Computed values

Q: What does MS-PBEl give for iron(II) sulfide [P-6m2, No. 187] (remark: not the ground state)?
A: The density of states N(E) averaged over approximately EF ± 0.2 eV is 0.567 states/eV per atom, the average vF is 2.606 10⁵ m/s, the spin polarisation of the electronic states near the Fermi level is -15.59 % and the largest single-site spin moment (m_max) is 3.439 Bohr magnetons.
As measured, FeS (hexagonal) has an ordered moment of 4 μB (for Fe, neutron diffraction).

Task: estimate the mBEEF result for Hf3Ni4Zn2 [C2/m].
Answer: density of states N(E) averaged over approximately EF ± 0.2 eV 0.643 states/eV per atom

Q: What does rMS-RPBEl give for HfTa4Fe [C2/m]?
A: The density of states N(E) averaged over approximately EF ± 0.2 eV is 1.034 states/eV per atom, the spin polarisation of the electronic states near the Fermi level is 1.47 % and the largest single-site spin moment (m_max) is 1.280 Bohr magnetons.

Q: What does PBEsol give for perovskite-type NdRh3B (remark: doubtful)?
A: The density of states N(E) averaged over approximately EF ± 0.2 eV is 1.668 states/eV per atom and the spin polarisation of the electronic states near the Fermi level is 66.99 %.

Q: What does r²SCAN give for Ti3TaCN [Amm2]?
A: The density of states N(E) averaged over approximately EF ± 0.2 eV is 0.406 states/eV per atom.

Task: estimate the MS1 result for tantalum cobalt nickel silicide (Ta2Co3NiSi4) [C222, No. 21].
Answer: density of states N(E) averaged over approximately EF ± 0.2 eV 0.409 states/eV per atom, spin polarisation of the electronic states near the Fermi level 4.09 % and largest single-site spin moment (m_max) 0.319 Bohr magnetons

Task: estimate the r²SCAN result for T′-phase lanthanum cuprate (strained +3.6% in shear between [001] and [110]).
Answer: density of states N(E) averaged over approximately EF ± 0.2 eV 0.108 states/eV per atom, strain energy 2.737 meV/atom and shear stress τ 1.695 GPa

Q: What does v2-sregTM give for HfPd intermetallic [P4/nmm, No. 129] (-1.5% equibiaxial strain in (110))?
A: The density of states N(E) averaged over approximately EF ± 0.2 eV is 0.787 states/eV per atom and the average vF is 2.819 10⁵ m/s.

Task: estimate the rMS-RPBEl result for CaIr2In2 [I4/mmm] (started as Fmmm).
Answer: density of states N(E) averaged over approximately EF ± 0.2 eV 0.439 states/eV per atom

Task: estimate the r²SCAN result for MoCo4Al5 intermetallic [P4/mmm, No. 123] (-1% equibiaxial strain in (100)).
Answer: density of states N(E) averaged over approximately EF ± 0.2 eV 0.545 states/eV per atom, strain energy 2.140 meV/atom and mean in-plane stress σ∥ (positive = tensile) -2.919 GPa

Task: estimate the r²SCAN result for ScPd2Ga7 intermetallic [I4/mmm, No. 139].
Answer: density of states N(E) averaged over approximately EF ± 0.2 eV 0.255 states/eV per atom

Q: What does HSE06 give for vanadium molybdenum germanide (V2MoGe6) [C222, No. 21]?
A: The density of states N(E) averaged over approximately EF ± 0.2 eV is 0.264 states/eV per atom.